Simulation summary

formula	space group	case	method	remark	result	experimental value
Cd3S2Te	P3m1	-	vdW-DF	-	formation energy -0.64 eV/atom	-
Pt2Sn	P6_3/mmc	under an applied pressure of 20 GPa	rSCAN	-	density of states within about 0.2 eV of the Fermi level 0.362 states/eV per atom	-
hexagonal close-packed Ti	-	-2.4% (0001) biaxial strain, out-of-plane dimension fixed	DFT (PBE)	without LO-TO splitting	highest zone-center phonon 202 cm-1	-
MnNi3Al2	P4/mmm	-	DFT (PBEsol)	-	elastic constant C13 155.8 GPa; elastic constant C33 202.3 GPa; elastic constant C44 125.7 GPa; largest spin moment on one atom 3.418 μB; Poisson's ratio (Hill average) 0.340	-
Sc2ReO5	P4/n	-	HSE06 hybrid DFT	-	computed band gap 1.45 eV	-
CaTiSiO5	C2/c	-	DFT (PBEsol)	-	lattice constant a 6.576 Å; lattice constant b 8.701 Å; lattice constant c 7.051 Å; density 3.528 g/cm³; mean distance to the nearest neighbour 1.780 Å; β of the conventional cell 113.8 °	density 3.53 g/cm³ (titanite, calculated from X-ray cell)
Fe3PtNi4	P4/mmm	+0.5% uniaxial strain along [001]	DFT (PBEsol)	-	mean transverse strain -0.200 %	-
WMoIr2O8	Pmmm	-	DFT (PBE)	-	volume 11.3 Å³/atom	-
Li2Mn2BiO6	C2/m	-	PBE+U	-	magnetic moment 0.64 μB/atom	-
Hf2S3Se	-	2D slab	DFT (PBEsol)	-	electron affinity 5.17 eV	-
Ag5In3Bi4	Pmm2	lattice fixed to that of Ag5In3Sb4	DFT (PBEsol)	-	computed band gap 0.00 eV	-
YAlN2	R-3m	-	MACE-MPA-0 (machine-learned potential)	-	lowest optical phonon at the zone centre (negative if imaginary) 152.9 cm⁻¹	-
FePtB2	Imma	lattice fixed to that of FeNiB2	DFT (PBEsol)	-	density of states within about 0.2 eV of the Fermi level 0.498 states/eV per atom; spin polarisation near the Fermi level -35.00 %; largest spin moment on one atom 0.519 μB	-
HgZnS2	P3m1	-	DFT (PBE)	without LO-TO splitting	highest zone-center phonon 306 cm-1	-
Zr2FePd3	R-3m	-	optB86b-vdW	-	density of states within about 0.2 eV of the Fermi level 1.135 states/eV per atom; spin polarisation near the Fermi level -36.20 %; largest spin moment on one atom 2.465 μB	-
CdHgSTe	P3m1	+2% biaxial strain in the (0001) plane	DFT (PBEsol)	-	computed band gap 0.00 eV	-
InGa2AlSb2As2	Cm	at 1 GPa	DFT (PBE)	-	lattice constant a 14.20 Å; lattice constant b 4.285 Å; lattice constant c 7.402 Å; density 5.047 g/cm³; mean distance to the nearest neighbour 2.550 Å; shortest distance from Sb to its first shell of neighbours 2.644 Å	-
Zn3InScO6	R3m	uniaxial ε_[11-20] = +3%, ε_⊥ = 0	r2SCAN meta-GGA	-	electron effective mass 0.31 m_e	-
ScCu3Al2O6	C2/m	-	DFT (PBEsol)	-	mean distance from the Al site to its 6 nearest neighbours 1.921 Å	-
beta-Ge3N4	-	-1.2% (0001) biaxial strain	HSE06@PBE	-	computed smallest direct gap 3.839 eV	-
Zr3Ge3N8	C2	-	DFT-LDA	doubtful: it includes the strain energy of another functional's geometry	formation energy -1.04 eV/atom	-
Zn4Si3GeN8	P1	-	DFT (PBEsol)	doubtful	hole mass (harmonic mean over directions) 1.652 m_e	-
AlVO4	I-4m2	-	DFT (PBE)	-	density 3.767 g/cm³; mean distance to the nearest neighbour 1.882 Å; lattice constant a 3.697 Å; lattice constant c 9.152 Å; mean distance from the Al site to its 4 nearest neighbours 1.894 Å	-
Ga2AlSb3	I-4m2	-1% (001) biaxial strain	DFT (PBEsol)	without LO-TO splitting	highest zone-center phonon 333 cm-1	-
CaSrHf2O6	P4/mmm	-	MACE-MPA-0 (machine-learned potential)	-	volume 14.0 Å³/atom	-
RuNi2Ge6	P-3m1	-	DFT-LDA	without LO-TO splitting	highest zone-center phonon 232 cm-1	-
B2AsSb	P-4m2	-1% (001) biaxial strain	GW (G₀W₀@PBE)	-	computed smallest direct gap 1.421 eV	-
Pb2ZrNbO6	Fm-3m	-	DFT (PBEsol)	-	density 8.423 g/cm³; mean distance to the nearest neighbour 2.189 Å; lattice constant a 8.182 Å; mean distance from the Nb site to its 6 nearest neighbours 2.001 Å	-
CoSe	P6_3/mmc	under an applied pressure of 6 GPa	DFT (PBE)	-	density of states within about 0.2 eV of the Fermi level 0.938 states/eV per atom; mean Fermi velocity 3.476 10⁵ m/s	-
CoNiAsI	P3m1	-	DFT-LDA	-	volume 19.3 Å³/atom	-
Sn4SSeTe2	P2/m	lattice fixed to that of Ge4SSeTe2	optB88-vdW	-	computed band gap 0.00 eV	-
Al3BN4	P-43m	-	GW (G₀W₀@PBEsol)	-	computed smallest direct gap 4.697 eV	-